{"compound": "Ti2RhCu", "space_group": "P4/mmm", "method": "r2SCAN", "magnetic moment [Bohr magnetons per atom]": 0.00}
{"compound": "InZn2Nb", "space_group": "#123", "method": "r2SCAN", "elastic constant C11 [GPa]": 224, "elastic constant C12 [GPa]": 87.7, "elastic constant C13 [GPa]": 74.3, "elastic constant C33 [GPa]": 206, "elastic constant C44 [GPa]": 78.9, "elastic constant C66 [GPa]": 86.8}
{"compound": "BaTeS3", "space_group": "#33", "method": "r2SCAN+rVV10", "me* [m_e]": 0.59}
{"compound": "Mo3S3Br", "space_group": "#148", "method": "r2SCAN", "average interband ε₂ between 800 and 2500 nm": 6.0}
{"compound": "Rh5NbGe", "space_group": "#123", "method": "r2SCAN", "Vzz at the Nb nucleus [×10²¹ V/m²]": -2.18, "quadrupole asymmetry parameter for niobium": 0.00, "magnitude of the Nb quadrupole coupling constant [MHz]": 16.8, "maximum niobium nuclear quadrupole resonance (NQR) frequency [MHz]": 2.81, "Vzz at the Ge nucleus [×10²¹ V/m²]": 2.40, "quadrupole asymmetry parameter for germanium": 0.00}
{"compound": "V2Pd13", "space_group": "P-1", "method": "r2SCAN", "elastic constant C11 [GPa]": 289, "elastic constant C12 [GPa]": 130, "elastic constant C13 [GPa]": 130, "elastic constant C22 [GPa]": 262, "elastic constant C23 [GPa]": 152, "elastic constant C33 [GPa]": 268}
{"compound": "RuTa3Ti2", "space_group": "#194", "method": "r2SCAN", "mean Bader basin volume V_Bader of Ti [Å³]": 12.2, "mean Bader basin volume V_Bader of Ta [Å³]": 19.8, "mean Bader basin volume V_Bader of Ru [Å³]": 23.1}
{"compound": "ZnCu2Zr", "space_group": "#194", "method": "r2SCAN", "partial DOS of Zr 4d states at EF per eV and Zr atom": 1.19, "partial DOS of Cu 3d states at EF per eV and Cu atom": 0.13, "partial DOS of Zn 3d states at EF per eV and Zn atom": 0.011}
{"compound": "Mn2OF3", "space_group": "Cmcm", "method": "r2SCAN+U", "magnetic moment [Bohr magnetons per atom]": 0.00}
{"compound": "Ba3As14", "space_group": "#14", "method": "r2SCAN + spin-orbit coupling", "valence-band spin-splitting energy [meV]": 0.00, "valence-band spin-splitting constant [eV Å]": 0.00, "conduction-band spin splitting [meV]": 0.00, "conduction band spin splitting parameter αc [eV Å]": 0.00}
{"compound": "Ga3La5", "space_group": "#140", "method": "r2SCAN", "ρλ along the worst axis [×10⁻¹⁶ Ω m²]": 33.2, "transport spin polarization [%]": 5}
{"compound": "Cs2LiMnS4", "space_group": "Fddd", "method": "r2SCAN+rVV10", "Vzz at the S nucleus [×10²¹ V/m²]": 8.41, "quadrupole asymmetry parameter for sulfur": 0.03, "magnitude of the S quadrupole coupling constant [MHz]": 14.1, "maximum sulfur nuclear quadrupole resonance (NQR) frequency [MHz]": 7.06}
{"compound": "Pb2InAuCa4", "space_group": "#166", "method": "r2SCAN", "Drude plasma energy ħΩ_p [eV]": 1.33, "RMS Fermi velocity [×10⁵ m/s]": 4.45, "ρλ [×10⁻¹⁶ Ω m²]": 143, "smallest intraband plasma frequency [eV]": 1.24, "ωp,max [eV]": 1.37, "figure of merit ρλ along the optimal transport axis [×10⁻¹⁶ Ω m²]": 136}
{"compound": "ZnRh2", "space_group": "#12", "method": "r2SCAN", "interband ε2 at 3 eV": 15, "interband ε2 at 5 eV": 6.4}
{"compound": "RhYGe2", "space_group": "#71", "method": "r2SCAN", "computed bandgap energy [eV]": 0.00}
{"compound": "Pt3RhCa2Ge4", "space_group": "#115", "method": "r2SCAN", "remark": "metallic, and in good metals electrons carry most of the heat", "bulk modulus divided by modulus of rigidity": 2.85, "compressional wave velocity [km s⁻¹]": 4.39, "S-wave velocity VS [km s⁻¹]": 2.15, "average sound velocity [km s⁻¹]": 2.41, "θD [K]": 272, "amorphous limit of the lattice thermal conductivity [W/m·K]": 0.69}
{"compound": "C9H10Cl2CuN2", "space_group": "P-1", "method": "r2SCAN+rVV10", "shear elastic modulus [GPa]": 5.6, "tensile modulus [GPa]": 14.6, "Poisson's coefficient ν": 0.31, "crystallographic density Dx [g/cm³]": 1.77, "bulk modulus [GPa]": 12.9, "universal anisotropy index (5G_V/GR + KV/KR − 6)": 2.8}
{"compound": "Rh2SrAs2", "space_group": "#129", "method": "r2SCAN", "ρλ along the worst axis [×10⁻¹⁶ Ω m²]": 44.7, "transport spin polarization [%]": 5}
{"compound": "LaRuIrSi2", "space_group": "I-4m2", "method": "r2SCAN", "electronic density of states N(EF) with SO coupling [per eV per atom]": 0.45, "SOC-corrected cohesive energy [eV/atom]": 6.19}
{"compound": "B8 magnesium telluride", "method": "r2SCAN+rVV10", "effective hole mass parallel to the ab plane [m_e]": 1.7, "c-axis hole effective mass [m_e]": 0.23}
{"compound": "SnSrSeS", "space_group": "#25", "method": "r2SCAN+rVV10", "DOS effective mass md* of the conduction band [m_e]": 0.62, "300 K effective density of conduction-band states NC [cm^-3]": 1.2e+19, "energy difference between the first and second conduction bands [eV]": 0.44, "effective mass of a hole (m*h) [m_e]": 0.16, "hole DOS effective mass [m_e]": 0.26, "effective density of states for holes at T = 300 K [cm^-3]": 3.3e+18}
{"compound": "HfNiPt", "space_group": "P4/nmm", "method": "r2SCAN", "real part of the dielectric function at 633 nm": 1.3, "dielectric loss factor ε″ at 633 nm wavelength": 38}
{"compound": "LuPb4Sb3O13", "space_group": "#160", "method": "r2SCAN", "magnitude of the Sb quadrupole coupling constant [MHz]": 174, "maximum antimony nuclear quadrupole resonance (NQR) frequency [MHz]": 52.2}
{"compound": "Na3(NH)(NH2)", "space_group": "Pm", "method": "r2SCAN", "shortest N–H distance [Å]": 1.02, "shortest Na–N distance [Å]": 2.29}